Calculations on the (Va(O)–C(Si)) defect complex in α-quartz SiO2 (spin state with total moment 0 μB for defect charge 0 and 1 μB for defect charge -1, metastable form of the defect at charge -1) with HISS (remark: such values missed their lab check) yield a vertical photoionization energy (electron release from charge -1) of 3.04 eV and a vertical emission energy if radiative (hole capture at charge -1) of 5.93 eV. Calculations on interstitial Ni in monoclinic HfO2 [P21/c] (in its lowest form at each charge) with HSE06 (remark: not checked against measurements) yield a change in formation energy at a hydrostatic volume change of -1.5% (charge 0) of 96 meV, a change in formation energy at a hydrostatic volume change of +1.5% (charge 0) of -90 meV, a change in formation energy at -2% biaxial strain in the (001) plane (charge 0) of 263 meV, a change in formation energy at +2% biaxial strain in the (001) plane (charge 0) of -220 meV, a change in formation energy at -1% strain under uniaxial stress along [100] (charge 0) of 14 meV and a change in formation energy at +1% strain under uniaxial stress along [100] (charge 0) of -12 meV.